{"compound": "zincblende BN", "system": "vacancy–H defect pair (V(N)–Hᵢ), charge +1, spin 1/2, about C3v symmetry, nucleus: H with 1 B at 1.22 Å, part of the defect and with the most spin", "method": "r2SCAN on HSE06 geometries", "isotropic hyperfine constant a of the ¹H nucleus [MHz]": 133, "¹H dipolar hyperfine coupling T (A∥ = a_iso + 2T) [MHz]": 29.5, "Voronoi spin population of the atom [electrons]": 0.161}